compound, system, method, remark, "trap energy E_T − E_V for the +1/-1 transition, with respect to the a-Si₃N₄ valence band [eV]"
Si dangling bond (backed by three N) near the interface of SiO2 on Si3N4 (model 2), 5.4 Å from interface 1 on the amorphous Si₃N₄ side, TASK, one site in one model; the defect moves or rebonds away from this site; the same calculation in HSE06 missed its lab check, 1.08